Relaxed structures from a DFT study of the reaction Cu(hfac)(cod)* → Cu(CF3C(O)CC(CF3)O)(cod)* + H* on Al-terminated θ-CuAl2(001) precovered with 13.7 H per nm²

They can include metastable forms and reference structures, such as a clean host or a free molecule. Learned potentials proposed many of the starting structures, and made any amorphous part.

A slab (Al80Cu30H25), relaxed in rev-vdW-DF2 with the first 60 atoms held:
135
Lattice="13.5152 0 0 0 13.5152 0 0 0 27.5" pbc="T T F"
Al 2.275 0.068 6
Al 5.474 0.428 6
Al 13.447 2.275 6
Al 3.131 2.635 6
Al 7.681 2.771 6
Al 10.88 3.131 6
Al 5.338 4.978 6
Al 8.537 5.338 6
Al 13.087 5.474 6
Al 2.771 5.834 6
Al 10.744 7.681 6
Al 0.428 8.041 6
Al 4.978 8.177 6
Al 8.177 8.537 6
Al 2.635 10.384 6
Al 5.834 10.744 6
Al 10.384 10.88 6
Al 0.068 11.24 6
Al 8.041 13.087 6
Al 11.24 13.447 6
Cu 0 0 7.218
Cu 9.461 1.352 7.218
Cu 5.406 2.703 7.218
Cu 1.352 4.055 7.218
Cu 10.812 5.406 7.218
Cu 6.758 6.758 7.218
Cu 2.703 8.109 7.218
Cu 12.164 9.461 7.218
Cu 8.109 10.812 7.218
Cu 4.055 12.164 7.218
Al 3.987 0.924 8.435
Al 7.186 1.284 8.435
Al 11.736 1.419 8.435
Al 1.419 1.779 8.435
Al 9.393 3.627 8.435
Al 12.591 3.987 8.435
Al 3.627 4.122 8.435
Al 6.826 4.482 8.435
Al 1.284 6.33 8.435
Al 4.482 6.69 8.435
Al 9.033 6.826 8.435
Al 12.232 7.186 8.435
Al 6.69 9.033 8.435
Al 9.889 9.393 8.435
Al 0.924 9.529 8.435
Al 4.122 9.889 8.435
Al 12.096 11.736 8.435
Al 1.779 12.096 8.435
Al 6.33 12.232 8.435
Al 9.529 12.591 8.435
Cu 0 0 9.653
Cu 9.461 1.352 9.653
Cu 5.406 2.703 9.653
Cu 1.352 4.055 9.653
Cu 10.812 5.406 9.653
Cu 6.758 6.758 9.653
Cu 2.703 8.109 9.653
Cu 12.164 9.461 9.653
Cu 8.109 10.812 9.653
Cu 4.055 12.164 9.653
Al 3.107 2.535 10.688
Al 13.115 5.609 10.717
Al 2.968 5.798 10.748
Al 13.433 2.277 10.777
Al 7.671 2.734 10.849
Al 8.517 5.301 10.818
Al 2.58 10.42 10.761
Al 0.109 11.22 10.776
Al 11.187 13.398 10.768
Al 5.492 0.396 10.876
Al 10.871 3.089 10.86
Al 10.768 7.688 10.871
Al 0.458 8.154 10.904
Al 5.03 8.225 10.854
Al 8.204 8.53 10.883
Al 10.364 10.78 10.888
Al 5.871 10.854 10.875
Al 8.028 13.054 10.872
Al 2.238 13.51 10.913
Al 5.517 4.941 10.973
Cu 1.372 4.092 12.039
Cu 9.334 1.311 12.085
Cu 5.43 2.614 12.084
Cu 10.828 5.421 12.121
Cu 2.724 8.131 12.105
Cu 4.016 12.2 12.129
Cu 13.506 0.062 12.177
Cu 6.762 6.833 12.161
Cu 12.19 9.437 12.17
Cu 8.231 10.782 12.15
H 5.735 4.008 12.812
Al 1.231 6.348 12.836
Al 12.637 3.97 12.866
Al 3.612 4.061 12.932
Al 4.187 9.909 12.876
Al 12.037 11.774 12.885
Al 1.588 1.859 12.999
Al 9.405 3.658 13.147
Al 9.08 6.769 13.122
H 6.993 10.838 13.149
Al 4 1.037 13.229
Al 7.18 1.442 13.42
Al 4.48 6.897 13.364
Al 9.264 12.714 13.446
H 12.507 0.455 13.515
Al 11.194 1.651 13.531
Al 12.006 7.247 13.456
Al 6.917 8.994 13.464
Al 0.883 9.285 13.451
Al 10.078 9.706 13.51
Al 1.872 12.48 13.485
H 6.794 13.272 13.59
H 1.376 10.867 13.706
H 7.89 3.954 13.824
H 9.533 8.143 13.921
H 3.999 5.258 14.021
H 0.061 6.595 14.002
H 5.312 9.486 14.027
H 10.927 12.331 14.001
H 12.418 2.807 14.089
Al 5.405 12.468 14.133
Al 7.038 5.413 14.154
H 10.213 2.937 14.5
H 4.721 0.484 14.693
H 8.582 6.085 14.653
H 7.29 1.931 14.94
H 4.642 7.397 14.883
H 7.475 8.774 14.948
H 11.496 7.333 14.973
H 0.695 8.767 14.956
H 10.194 10.249 15.01
H 8.745 12.843 14.957
H 2.144 12.851 15.027
H 5.632 11.611 15.448
H 6.187 5.109 15.456
